Simulation summary

InBi [Pmmn]
functional: PET-OMat-S (machine-learned potential)
enthalpy of formation: 0.03 eV atom⁻¹

tetragonal ordered Hf₀.₅Zr₀.₂₅Ti₀.₂₅Se₂ [No. 111]
functional: DFT (LDA)
enthalpy of formation: -1.02 eV atom⁻¹